With rev-vdW-DF2//r2SCAN+rVV10, we obtain for N$_2$ on suspended monolayer hexagonal BN (adsorbed without dissociation, 0.74/nm²) (remark: not checked against measurements) an E$_{slab}$+ads − E$_{slab}$ − E$_{ads}$,free of -0.10 eV.
With HSE06-D3(BJ)//r2SCAN+rVV10, we obtain for an inhibitor layer of trimethoxy(phenyl)silane (bound by SiPh(OMe)3 + H* → SiC8H11O2* + CH4O) on amorphous HfO2 with 6.7 OH per nm² (1.19 nm² cell) (remark: r2SCAN+rVV10 missed its lab check on layers' densities and losses; one patch of a glass that a learned potential made; sensitive to the site) an areal density at saturation (limit: no sites left, or further molecules bound more than 1.1 eV less strongly than the first) of 2.5 molecules per nm².
Calculations on dissociative electron ionisation of an isolated WOS$_2$ molecule giving neutral WOS, S⁺ and 2 outgoing electrons with ωB97M-V//ωB97X-D3(BJ) (remark: not checked against measurements; a ground state's spin is unsure; spin-contaminated) yield a thermochemical threshold at 0 K of 14.90 eV.
With rev-vdW-DF2//r2SCAN+rVV10, we obtain for the reaction O-GaCl2* + H2O → O-GaCl(OH)* + HCl (co-reactant's ligand exchange; following O-H* + GaCl3 → O-GaCl2* + HCl; the grafted Ga is bonded to one O and one OH of the surface) on a-InGaZnO$_4$ at a surface coverage of 6.9 OH/nm² (1.16 nm² supercell) (remark: r2SCAN+rVV10 missed its lab check on barriers; one patch of a glass that a learned potential made; the barrier may be largely the molecule's release from another site) an activation energy from the adsorbed state of 1.08 eV, a saddle-point energy relative to the reactant asymptote of 0.27 eV, a backward activation energy from the adsorbed product complex of 0.03 eV and an overall activation energy (maximum energy increase from any state to any later state, including desorption) of 1.50 eV.